Calculations on rhombohedral trinickel diselenide with GGA-PBEsol yield a density of electronic states g(E) within roughly 0.2 eV on either side of the Fermi level of 0.407 states/eV per atom, a Hill shear modulus of 53.43 GPa, a Young's modulus (Voigt–Reuss–Hill average) of 140.2 GPa, a c11 of 208.4 GPa, a c12 of 114.8 GPa and a c13 of 69.20 GPa.
With GGA-PBE, we obtain for PdHf2 (I4/mmm) (+1% (001) biaxial strain, out-of-plane dimension fixed) a density of electronic states g(E) within roughly 0.2 eV on either side of the Fermi level of 0.634 states/eV per atom, a mean carrier speed at the Fermi energy of 4.625 10⁵ m/s, an E_strained − E_unstrained of 3.730 meV/atom and a mean biaxial stress (tension positive) of 3.012 GPa.